First-principles data

[rSCAN] MgZnNi4O8 (I-4): cell volume per atom = 10 Å3/atom
[PBE] BN (F-43m, no. 216): calculated largest gap near EF = 4.450 eV, calculated energy separation between the highest filled and lowest empty states = 4.450 eV [expt.: band gap = 6.4 eV (cubic)]
[PBE] GaAl₂N₃ (P3m1, no. 156), substitutional S impurity at the N site (site 5 of 6), 1 in 24: energy of substitution = 3.6 eV
[SCAN] Hf₃TiO₈ (I-42m, no. 121), neutral O vacancy (4-fold site), 24-atom cell, from the pure elements (remark: doubtful: it includes the strain energy of another functional's geometry): defect formation enthalpy ΔHf = 6.1 eV
[PET-OMAD-S (machine-learned potential)] MgZn2O3 (P3m1), (11-20) surface, 6.4 Å film: surface formation energy = 1.2 J m⁻²
[PBEsol] A15 Nb₃Ge, neutral Nb vacancy, 32-atom cell (remark: doubtful: the average over energy may be far from the value at the Fermi level itself, and can even change the other way): N(E) within ~0.4 eV of EF = 0.927 states/eV per atom
[PBE+D3(BJ)] CrSiTe3 (R-3), sheet, 1 layer: hole effective mass mh* harmonically averaged over directions = 0.255 m0, largest atomic spin magnetic moment = 2.829 μB
[r2SCAN] Be₂Zn₃S₄Se (R3m, no. 160): length of lattice vector a = 3.704 Å, c-axis lattice parameter = 45.71 Å
[HSEsol] Sb₂Se₃ (Pnma, no. 62) (remark: doubtful): calculated largest gap near EF = 1.269 eV, calculated energy separation between the highest filled and lowest empty states = 1.269 eV [expt.: band gap = 1.2 eV (orthorhombic, 0 K, approximate)]
[PBEsol] FeSe (P63/mmc), As substituting for Se, 25% As (remark: doubtful): M_tot per cell = 5.38 μB, largest atomic spin magnetic moment = 1.483 μB
[PBE+D3(BJ)] zinc-blende GaBi (F-43m, no. 216), (110) surface, 6.8 Å film: N(E) within ~0.2 eV of EF = 0.130 states/eV per atom
[PBE] LaNi₂SnSi (I4mm, no. 107): E_f = -0.6 eV per atom
[PBE] CsCl-type PdAl, (110) surface, 8.6 Å film: work function φ = 4.7 eV
[HSEsol] wurtzite InN (P63mc), (11-20) surface, 7.1 Å film: ionization potential = 6.0 eV
[PBE] hexagonal FeGe, (10-10) surface, 5.7 Å film: net magnetization = 0.9 μB per atom
[PET-OMat-S (machine-learned potential)] HfTiZr₂O₈ (P-42m, no. 111): cell volume per atom = 11 Å3/atom